First-principles data

Compound & Space group & Case & Theory & Remark & Substitution energy [eV] \\
\hline
orthorhombic GaIn5Sb6 & Pmm2 & cadmium dopant on an indium site (site 1 of 3), 1 of 20 replaced & PBEsol & doubtful & 0.31 \\
UOs2Si2 & Fmmm & As substituting for Si, 1 in 16 & r2SCAN & - & 0.64 \\
monoclinic CdAg2SiS2Se2 & C2 & tellurium dopant on a selenium site, 1 of 8 replaced & HSE06 & doubtful: it includes the strain energy of another functional's geometry & 0.54 \\
Ba3ScSn2O9 & P-3m1 & Ti substituting for Sn, 1 in 6 & HSE06 & doubtful: the cells may be in different spin or electronic states, so their differences needn't come from the stated change & -6.05 \\
BaMgAu2Al2 & P-3m1 & La substituting for Ba, 1 in 9 & r2SCAN & doubtful & -0.14 \\
L12 Ni3Mn & Pm-3m & gold dopant on a manganese site, 1 of 8 replaced & PET-OMat-S (machine-learned potential) & - & 1.02 \\
tetragonal Ga2CuAsSe2 & I-4m2 & bismuth dopant on a selenium site, 1 of 10 replaced & r2SCAN+D4 & - & 1.98 \\
tetragonal Zn7AgBa2 & P-4m2 & aluminum dopant on a zinc site (site 3 of 5), 1 of 28 replaced & PBEsol & - & -0.13 \\
zinc blende gallium(III) nitride & F-43m & iridium dopant on a gallium site, 1 of 16 replaced & r2SCAN+rVV10 & - & 5.94 \\
cubic copper (Cu) & Fm-3m & molybdenum substitutional, 1 of 27 replaced & PBEsol & doubtful & 2.14 \\
trigonal GaIn5P3Sb3 & P3m1 & tin dopant on an antimony site (site 1 of 3), 1 of 9 replaced & BLYP+D3 & doubtful: it includes the strain energy of another functional's geometry & 0.65 \\
tetragonal Au2Ti & I4/mmm & yttrium dopant on a titanium site, 1 of 9 replaced & PBEsol & - & -0.64 \\
hexagonal SnTi3 & - & vanadium dopant on a tin site, 1 of 6 replaced & rMS-RPBEl & doubtful: it includes the strain energy of another functional's geometry & 1.97 \\
chalcopyrite copper indium telluride & - & cadmium dopant on an indium site, 1 of 8 replaced & PBEsol & doubtful & -0.02 \\
hexagonal Y5Ge3 & P6_3/mcm & bismuth dopant on an yttrium site (8-fold site), 1 of 20 replaced & MACE-MPA-0 (machine-learned potential) & - & 1.43 \\
orthorhombic ordered In0.375Ga0.625P & Amm2 & tin dopant on a phosphorus site (site 1 of 5), 1 of 16 replaced & r2SCAN & doubtful & 2.02 \\
thortveitite-type scandium disilicate & - & iron dopant on a scandium site, 1 of 8 replaced & r2SCAN+rVV10 & - & 6.18 \\
tetragonal PtLa8Ge5 & I-4 & aluminum dopant on a germanium site (site 2 of 2), 1 of 10 replaced & PBEsol & - & 1.74 \\
trigonal SnHfS3Te & P3m1 & chlorine dopant on a sulfur site (site 1 of 3), 1 of 12 replaced & HSE06+D3(BJ) & doubtful: it includes the strain energy of another functional's geometry & 0.52 \\
HfZr3N2 & Cmmm & Sn substituting for Hf, 1 in 4 & GAM & - & 2.46 \\
Ti2B3 & C2/c & C substituting for B (site 3 of 3), 1 in 30 & PBEsol & - & 0.43 \\
TiCr2 & Fd-3m & Mn substituting for Ti, 1 in 8 & PBEsol & - & 1.27 \\
tetragonal Ni2Pt2Co & I4mm & lead dopant on a platinum site (next to 4 Co, 4 Ni and 4 Pt), 1 of 10 replaced & r2SCAN & - & 1.21 \\
CuFeSb & R-3m & Pd substituting for Cu (6-fold site), 1 in 8 & SOGGA & doubtful: it includes the strain energy of another functional's geometry & 0.04 \\
triclinic ordered GaTe0.125Se0.375S0.5 & P1 & bromine dopant on a selenium site (site 2 of 3), 1 of 6 replaced & mBEEF & doubtful: it includes the strain energy of another functional's geometry & 1.29 \\
LiLa2AuO2Te2 & P-4m2 & S substituting for O (site 2 of 2), 1 in 8 & PBEsol & - & 3.72 \\
rock-salt ZnO & Fm-3m & Zr substituting for Zn, 1 in 27 & LDA & doubtful: it includes the strain energy of another functional's geometry & -2.15 \\
trigonal Pt2ZrS3Se3 & P3m1 & tellurium dopant on a selenium site (site 2 of 3), 1 of 12 replaced & optB88-vdW & doubtful: it includes the strain energy of another functional's geometry & 0.24 \\
D022 niobium trialuminide & - & cadmium dopant on an aluminum site (site 2 of 2), 1 of 27 replaced & r2SCAN+D3(BJ) & doubtful: it includes the strain energy of another functional's geometry & 1.28 \\
tetragonal Rh7ScCa2P3 & I-4m2 & lanthanum dopant on a calcium site, 1 of 4 replaced & r2SCAN & - & -0.77 \\
triclinic Zn11HfMg & P-1 & cadmium dopant on a zinc site (site 5 of 7), 1 of 22 replaced & r2SCAN+SOC & doubtful: it includes the strain energy of another functional's geometry & 0.42 \\
trigonal selenium & - & antimony substitutional, 1 of 27 replaced & r2SCAN+D3(BJ) & doubtful & 0.17 \\